DFT results

- V₁₃Ti₃ (#38): r²SCAN number of electrons in occupied 3d states per Ti atom 3.0, titanium 3d band centre (filled states only, Fermi level at zero) -1.45 eV, number of electrons in occupied 3d states per V atom 3.9, vanadium 3d band centre (filled states only, Fermi level at zero) -1.57 eV
- PdTlLiO₄ (#74): r²SCAN number of electrons in occupied 6s states per Tl atom 0.8, occupied Tl 6s band center relative to the valence band maximum -5.24 eV, number of electrons in occupied 6p states per Tl atom 0.7, occupied Tl 6p band center relative to the valence band maximum -3.47 eV, number of electrons in occupied 4d states per Pd atom 7.9, occupied Pd 4d band center relative to the valence band maximum -3.86 eV
- SnZnAu₂ (#59): r²SCAN number of electrons in occupied 5d states per Au atom 9.7, gold 5d band centre (filled states only, Fermi level at zero) -5.02 eV, number of electrons in occupied 3d states per Zn atom 10, zinc 3d band centre (filled states only, Fermi level at zero) -7.57 eV, number of electrons in occupied 5s states per Sn atom 1.8, tin 5s band centre (filled states only, Fermi level at zero) -7.11 eV
- Ir₃NiY₂P₄ (#115): r²SCAN number of electrons in occupied 3p states per P atom 3.6, phosphorus 3p band centre (filled states only, Fermi level at zero) -5.26 eV